{"compound": "orthorhombic Ga2AlAs3", "space_group": "#44", "system": "(010) slab, 6.0 Å thick layer", "method": "GGA-PBEsol", "electron affinity (EA) [eV]": 5.05}
{"compound": "monoclinic YCl3", "space_group": "#12", "system": "sheet, 2 ML", "method": "LAK", "electron affinity (EA) [eV]": 3.27}
{"compound": "monoclinic GaAlO3", "space_group": "C2/m", "system": "(100) surface, 5.8 Å film", "method": "PBE+D3", "electron affinity (EA) [eV]": 3.76}
{"compound": "HP3-SiS2", "system": "(110) slab, 9.5 Å thick layer", "method": "PBE0@PBE", "electron affinity (EA) [eV]": 3.58}
{"compound": "wolframite InTaO4", "system": "(001) slab, 10.4 Å thick layer", "method": "r²SCAN", "electron affinity (EA) [eV]": 3.69}
{"compound": "HfSSe", "space_group": "C2/m", "system": "sheet, 2 layers", "method": "r2SCAN+D3(BJ)", "electron affinity (EA) [eV]": 5.02}
{"compound": "perovskite BaZrS3", "system": "(100) slab, 7.1 Å thick layer", "method": "GGA-PBEsol", "electron affinity (EA) [eV]": 4.48}
{"compound": "monoclinic Bi3Sb3Se4Te5", "space_group": "#8", "system": "sheet, 2 ML", "method": "rVV10", "remark": "doubtful", "electron affinity (EA) [eV]": 4.65}